When the (101) surface of ScAsS3 (space group Pnma) (ending in As over S and S, from the bulk band edges) is calculated with HSE06, the electron affinity is 3.96 eV. When As vacancy in SrZn2(AsO4)2 (space group P21/c) (site 4e at 0.45 0.7 0.06) is calculated with r2SCAN with HSE06 band edges, the number of singly occupied orbitals in the +3 charge state is 0.00, the number of singly occupied orbitals in the +2 charge state is 1, the number of singly occupied orbitals in the +1 charge state is 0.00, the number of singly occupied orbitals in the 0 charge state is 1, the number of singly occupied orbitals in the -1 charge state is 0.00 and the number of singly occupied orbitals in the -2 charge state is 1. When a vacant Sn site (Va_Sn) in chalcopyrite BeSnAs2 (in the growth environment that most promotes this defect) is calculated with r2SCAN with HSE06 band edges, the formation energy in the -2 charge state with the Fermi level at the valence band maximum is 4.69 eV and the formation energy in the -3 charge state with the Fermi level at the valence band maximum is 5.79 eV. We ran r2SCAN+rVV10 with HSE06 band edges on a Nb-on-Sn substitution (Nb_Sn) in CdSnSbP (space group Cc) (in the growth environment that most promotes this defect) and found that its formation energy in the +1 charge state with the Fermi level at the valence band maximum is 2.52 eV, its formation energy in the 0 charge state with the Fermi level at the valence band maximum is 2.64 eV, its formation energy in the -1 charge state with the Fermi level at the valence band maximum is 3.28 eV and its formation energy in the -2 charge state with the Fermi level at the valence band maximum is 4.71 eV. When a ScFe2Si2(011) slab (space group Pbcm) (Sc termination above Si) is calculated with r2SCAN, the WF is 4.17 eV. We ran r2SCAN on a Mg3ZnO4(001) slab (space group P4/mmm) (MgO termination above MgO and MgO and, on the other side, ZnO termination above MgO) and found that its surface energy averaged over both terminations is 0.98 J m⁻², its energy of occupied surface states above the valence band maximum is 0.17 eV, its E_CBM − ESS (lowest unoccupied surface state) is 1.04 eV and its average isotropic surface stress (positive = tensile) is 4.1 N/m. We ran r2SCAN+rVV10 with HSE06 band edges on a Sb antisite on the N site (Sb_N) in Ba3Sr3Sb2N2 (space group P6_3/mmc) (in the growth environment that most promotes this defect) (remark: further charges may be stable) and found that its energy of defect formation with the Fermi level at the gap centre is 3.71 eV. When a Mg-on-Y substitution (Mg_Y) in Y3CuSiS7 (space group P6_3) is calculated with r2SCAN with HSE06 band edges (remark: further charges may be stable), the acceptor ionization energy (0/−) is 0.58 eV and the charge-state transition level (0/−) under the CBM is 2.17 eV.